DFT results

Crystal & Space group & Theory & Highest polar LO phonon frequency [1/cm] \\
\hline
SrCa2N2 & P-3m1 & r²SCAN & 535 \\
Ta₉NbO₂₅ & I4̄ & r²SCAN & 1012 \\
BaLaF₅ & P4/mmm & r²SCAN & 425 \\
cubic RbNiF3 & Pm-3m & r2SCAN+U and HSE06 & 474 \\